Computed values

Formula  Symmetry  System  Functional  Remark  Result
alpha-Al$_{2}$O$_{3}$  -  ruthenium interstitial, μ$_{tot}$(q = +2) = 0 μB, μ$_{tot}$(q = +1) = 1 μB  HSE06  from an extrapolated curve; such barriers missed their lab check, and real ones can be far lower  classical activation energy for electron capture at charge +2, from the CC diagram 0.17 eV
β-Si3N4(0001) with 6.0 NH2 and 6.0 NH per nm²  -  C atom (bonded to 3 H and C; one of 2 alike) of intact adsorbed AlMe2(OiPr), coverage 0.67 per nm²  r2SCAN on r2SCAN+rVV10 geometries  -  C Bader charge (ground state) 0.02 e; Bader atomic charge q(C) in the core-hole final state, hole charge counted -1.11 e; core-hole-induced increase in the adsorbate's Bader electron count (overestimates CT) 0.07
C in place of one Mo atom 4.1 Å below the Si-terminated Mo3Si(110) surface  -  C relaxes off the site  BEEF-vdW on rescaled rev-vdW-DF2 geometries  the same calculation in rev-vdW-DF2 missed its lab check on pure metals  C-on-Mo formation energy E$_{form}$ (chemical potentials: gas-phase CH$_{4}$ − 2 H$_{2}$ for C, elemental solid for Mo) 4.27 eV
InGaZnO$_{4}$ quenched into the amorphous state at 3 K ps⁻¹  -  O atom (neighbours Ga at 1.85 Å (which has 3 O), In at 2.19 Å (5 O), In at 2.20 Å (6 O); 3.21 Å from the defect) at an O vacancy (charge +1; the missing O was bonded to 1 Ga and 3 Zn; nearest metals Ga at 1.9 Å, Zn at 2.1 Å, Zn at 2.8 Å, Zn at 3.1 Å and Ga at 3.3 Å)  LAK on r2SCAN geometries  a learned potential made the glass; it may ionize in a larger cell; this form is never the stable one in HSE06  integrated s spin density within the atom's PAW sphere 0.005 electrons; spin-up minus spin-down p occupancy of the atom's PAW sphere 0.057 electrons
surface reaction AlH(CH$_{3}$)$_{2}$Cl_ads → Al(CH$_{3}$)$_{2}$Cl_ads + H_ads on IrAl(110), Al/Ir termination  -  -  rev-vdW-DF2  this method missed its lab check; a bond is so stretched that an adsorbate may be little more than its pieces  E$_{a}$ from the adsorbed reactant 0.13 eV
amorphous Ga-Zn mixed oxide with a molar Ga-to-Zn ratio of 1:1  -  Ga atom (bonded to 4 O and 1 H; to 4 O without the defect; 1.82 Å from the defect) at an O vacancy holding two H (charge 0; as two H on metals; the missing O was bonded to 2 Ga and 1 Zn; nearest metals Ga at 1.8 Å, Zn at 1.9 Å, Ga at 2.2 Å, Zn at 3.2 Å and Ga at 3.2 Å)  LAK on r2SCAN geometries  such values missed their lab check; a learned potential made the glass  ⁷¹Ga QCC (C_Q) -12.8 MHz
bare Co(0001) versus amorphous HfO2 with 6.7 OH per nm²  -  initial uptake of tetrakis(dimethylamido)hafnium after the inhibitor acetylacetone (enol) (100 Pa; a layer with a one-molecule gap in each cell wherever it stays), precursor at 10 Pa  transition-state theory on rev-vdW-DF2//r2SCAN+rVV10 (no better than guessing on published processes)  this method missed its lab check on sticking probabilities; first steps on ideal surfaces, not a film's selectivity; one patch of a glass that a learned potential made; the limits are for a further step that takes 1 s or no time; this approach missed its lab check on selectivity; uptake on Co(0001) may be too high; uptake on HfO2 is rough  lower bound on log10 of the ratio of uptake rates, Co(0001) to HfO$_{2}$, at 150 °C 3.2; lower bound on log10 of the ratio of uptake rates, Co(0001) to HfO$_{2}$, at 250 °C 2.8; upper end of the range of log10(rate on Co(0001) / rate on HfO$_{2}$) for uptake at 150 °C 12.7; upper end of the range of log10(rate on Co(0001) / rate on HfO$_{2}$) for uptake at 250 °C 10.4
single S atom on free-standing nanoporous graphene (one hexagon of six C atoms removed, 6 pore-edge atoms substituted by O)  -  -  RPBE-D3(0) on r2SCAN+rVV10 geometries  r2SCAN+rVV10 missed the one such barrier measured; partly strain, at r2SCAN+rVV10's lattice constant  transition-state energy for permeation relative to the free atom 0.24 eV
CH$_{3}$CH$_{2}$C(ads) → CH$_{3}$CHC(ads) + H(ads) on the Ru(10$\bar{1}$1) surface  -  -  RPBE//rev-vdW-DF2  not checked against measurements  surface reaction energy ΔE, each adsorbate in its own cell 0.15 eV
elementary step Si(CH3)2* + * → SiCH3* + CH3* on Cu(111)  -  -  r2SCAN+rVV10//rev-vdW-DF2  not checked against measurements  surface reaction energy ΔE, each adsorbate in its own cell 0.50 eV
interstitial O at the metastable form of the coincidence interface of tetragonal MoSi2(110) with O-terminated α-quartz SiO2(0001)  -  A = 1.59 nm² per solute, coincidence lattice of 9:7 surface meshes, azimuthal rotation 19°, SiO$_{2}$ strained by 4.4% and 4%  r2SCAN  this method missed its lab check; an idealized interface, with no sites tried inside the SiO2; the partner has distorted; the clean interface may be only metastable; the host has moments that may be an artifact; the conductor would break within itself first; the fracture surfaces are metastable; the bare oxygen-rich face may have a lower form  free-surface minus interface segregation energy per solute atom (Rice-Wang, negative = embrittling), with the solute on the MoSi$_{2}$ fracture surface 0.94 eV; ΔW$_{sep}$ (solute on the MoSi$_{2}$ fracture surface) 0.09 J/m2
interstitial oxygen in amorphous gallium zinc oxide (Ga:Zn = 2:1)  -  at a site where it rests at charge 0 as a peroxide ion, with O bonded to Ga at 1.89 Å, Ga at 2.00 Å, Zn at 2.45 Å, and O bonded to Zn at 1.97 Å, Ga at 2.07 Å, Fermi level at the conduction band minimum, against ½O2  DD-PBE0  a learned potential made the glass; not checked against measurements, and a related check on crystals missed; a single hole may be bound too weakly; one site in one model  formation energy in charge state -1 -0.33 eV
cubic ScNi$_{4}$Sn  F$\bar{4}$3m  -  r2SCAN + Boltzmann transport with electron-phonon scattering  this method missed its lab check  phonon-limited electrical resistivity at 295 K 50.3 μΩ-cm; electron mean free path at 295 K, ρλ/ρ$_{ph}$ 2.96 nm
layered hexagonal phase of AlN containing calcium at 25% and zirconium at 25% of the cation sites, constrained to stay flat  -  0 GPa, Al$_{24}$Ca$_{12}$Zr$_{12}$N$_{48}$ quasirandom supercell, single configuration  r2SCAN+rVV10  not checked against measurements  energy relative to the wurtzite phase 107.2 meV per formula unit
gas-phase dissociative ionization e⁻ + GaMeF2 → GaF2⁺ + CH3 + 2 e⁻  -  -  B2GP-PLYP-D3(BJ)//ωB97X-D3(BJ)  not checked against measurements  thermochemical onset at 0 K 12.51 eV
amorphous Ta$_{2}$O$_{5}$ surface bearing 4.7 OH groups per nm²  -  reaction O-[C3H9Si]* + Hf(NMe2)4 → O-Hf(NMe2)3* + [C3H9Si]NMe2 (Hf(NMe2)4 = tetrakis(dimethylamido)hafnium) at a full inhibitor layer of (dimethylamino)trimethylsilane (bound by SiMe3(NMe2) + H* → SiC3H9* + C2H7N; 3.9 per nm²), less one molecule per cell,, 1.27 nm² surface unit cell, gas-phase pressure of 10 Pa  transition-state theory on r2SCAN+rVV10  not checked against measurements; from a constrained structure, not a true saddle; one patch of a glass that a learned potential made; the slab has a lower form; with estimated vibrations  log10(A / s⁻¹) for the reaction from the adsorbed state at 250 °C 9.7; log10 of the forward rate constant from the adsorbed state (s⁻¹) at 250 °C -8.4
first intermediate in the aqueous cleavage of the B-O bond of B(OH)2-OSi(OH)3 (a cluster model of borosilicate glass) by HF2⁻  -  3 further explicit waters, etchant at 1 mol/L, associative path; at this point: adduct  ωB97M-V/SMD//B3LYP-D4  -  Wiberg bond order between the central B and the leaving O 0.78; IAO-derived charge of the boron center 0.95 e; IAO atomic charge on the departing O atom -0.90 e; Wiberg bond index of the newly formed B–F bond 0.71
hydroxylated (101) surface of α-cristobalite SiO$_{2}$, 4.9 OH nm⁻², all single silanols  -  reaction O-MoCl4* + BH3 → O-MoHCl3* + BH2Cl (ligand swap with a co-reactant; following O-H* + MoCl5 → O-MoCl4* + HCl; the grafted Mo is bonded to one O of the surface), 1.63 nm² surface cell  r2SCAN+rVV10  -  bond distance of the new Mo-H bond in the product state 1.66 angstrom
Ni adatom on free-standing single-layer 1H-MoS$_{2}$ under 2% biaxial tensile strain, with one S vacancy in the top face and one in the bottom face as close as possible  -  -  rev-vdW-DF2 on r2SCAN+rVV10 geometries  the same calculation in r2SCAN+rVV10 missed its lab check  binding energy at the global-minimum site with respect to the free atom, positive if bound 4.32 eV; energy change from an adatom on the pristine sheet to the most stable site -0.82 eV
reaction NiCp2* → Ni(Cp)* + (Cp)* on Ni/Si-terminated NiSi(111)  -  -  r2SCAN+rVV10//rev-vdW-DF2  this method puts whole depositions too far uphill  surface reaction energy ΔE, each adsorbate in its own cell -2.93 eV
Gd-doped layered hexagonal AlN (4.17% of cation sites, layers held flat)  -  0 GPa, Al$_{46}$Gd$_{2}$N$_{48}$ quasirandom supercell, single configuration  LDA  not checked against measurements  a-axis lattice parameter 3.307 angstrom; lattice constant c 4.166 angstrom
H$_{2}$O(ads) on clean Ni(100)  -  intact molecule, surface coverage 1.04 nm^-2  rev-vdW-DF2  the same calculation in r2SCAN+rVV10 missed its lab check  adsorption energy (negative if bound) -0.41 eV
wurtzite-type AlN with magnesium substituted on 25% and titanium on 25% of the cation sites  -  cell and ions relaxed to zero stress, one Al$_{24}$Mg$_{12}$Ti$_{12}$N$_{48}$ SQS cell, single ferroelectric domain  PBEsol  not checked against measurements  stiffness matrix element C11 283 GPa; stiffness matrix element C12 135 GPa; stiffness matrix element C13 123 GPa; stiffness matrix element C33 188 GPa; stiffness matrix element C44 88 GPa
layered hexagonal phase of Al$_{0.75}$Sc$_{0.25}$N containing calcium at 2.08% and hafnium at 2.08% of the cation sites, constrained to stay flat  -  0 GPa, Al$_{34}$Sc$_{12}$HfCaN$_{48}$ quasirandom supercell, single configuration  r2SCAN  the same calculation in HSE06 missed its lab check  theoretical E$_{gap}$ (counting any defect levels) 2.24 eV
H-terminated 4H-SiC(000$\bar{1}$)  -  reaction SiH4(g) + H* → SiH3* + H2(g) (exchange with a surface group; the molecule's Si atom gives one of its own H atoms to the leaving group, and takes the surface's) at a surface C atom, 0.98 nm² supercell  HSE06-D3(BJ)//r2SCAN+rVV10 with a ωB97M-V cluster correction  not checked against measurements; a higher saddle may lie on the way; an unconfirmed saddle  E$_{a}$ (from the adsorbed state) 3.06 eV; energy of the transition state with respect to the infinitely separated reactants 2.84 eV; back-reaction barrier from the surface-bound products 3.18 eV; largest energy rise from any state to any later state along the reaction coordinate, including product desorption 3.06 eV
Co(acac)2 adsorbed on Co/Si-terminated CoSi(100)  -  acac: acetylacetonate  rev-vdW-DF2  -  ΔZPE_ads 0 eV; net QTAIM charge on the adsorbate -0.31 e; work-function difference between the surface with and without the adsorbate, one adsorbate per 1.56 nm² -0.92 eV; highest unscaled harmonic adsorbate frequency ω$_{max}$ 3099 cm^-1
IrBr$_{2}$⁺ formation from gas-phase IrOBr$_{2}$ (e⁻ + IrOBr$_{2}$ → IrBr$_{2}$⁺ + O + 2e⁻)  -  -  B2GP-PLYP-D3(BJ)//ωB97X-D3(BJ)  not checked against measurements; a ground state's spin is unsure  thermochemical onset at 0 K 14.18 eV
amorphous In-Ga-Zn oxide (In:Ga:Zn = 1:2:1)  -  In atom (bonded to 5 O at 2.05 to 2.18 Å), defect-free, quenched sample 4  LAK on r2SCAN geometries  such values missed their lab check, which had only other elements; a learned potential made the glass; the sign means little, as η is near 1  quadrupole coupling constant C_Q of ¹¹⁵In -102 MHz
C-substituted O site in an a-HfO$_{2}$ layer stack contacted by Ti$_{3}$AlC(001) electrodes  -  topmost electrode plane facing the oxide at interface 1, 1 Al + 2 Hf ligands, N$_{s}$ = 7.2×10¹³ cm⁻²  LAK  one site in one model; the defect moves or rebonds away from this site; includes a wider rearrangement of the stack; another form of the defect shifts it differently; the oxide holds a little charge at the Fermi level; only its sign was checked against measurements  electron barrier shift (positive for an increase in effective work function) 0.15 eV
amorphous HfO2 with 6.7 OH per nm²  -  reaction [C4H10O3Si]H* + HfCp(NMe2)3 → [C4H10O3Si]Hf(C5H5)(NMe2)2* + HNMe2 (HfCp(NMe2)3 = (cyclopentadienyl)tris(dimethylamido)hafnium) at a full inhibitor layer of butyltrihydroxysilane (bound by Si(nBu)(OH)3 + OH* → SiC4H11O3* + H2O; 4.2 per nm²), less one molecule per cell,, 1.19 nm² cell, gas at 10 Pa  transition-state theory on optB88-vdW//r2SCAN+rVV10  not checked against measurements; an unconfirmed saddle; one patch of a glass that a learned potential made; the reference layer relaxed to a lower form; with estimated vibrations  Arrhenius activation energy of the reaction from the adsorbed state at 250 °C 0.11 eV; log10 of the forward rate constant from the adsorbed state (s⁻¹) at 250 °C 9.9; log10 of the back-reaction rate constant in s⁻¹ at 250 °C 8.5; log10 of the reactive sticking coefficient at 250 °C -0.1
tetragonal WSi$_{2}$  I4/mmm  C11b-type, [001] compression, transverse and shear stresses relaxed  r2SCAN  -  compressive true stress σ$_{true}$ at 12% compressive strain 106.0 GPa; compressive true stress σ$_{true}$ at 14% compressive strain 128.2 GPa; compressive true stress σ$_{true}$ at 16% compressive strain 146.6 GPa
Sr2Pd3P3  Immm  r2SCAN structure, axes a < b < c  PBEsol  -  ballistic-limit conductance per cross-sectional area, current crossing the (111) plane 0.330 ×10¹⁵ S/m²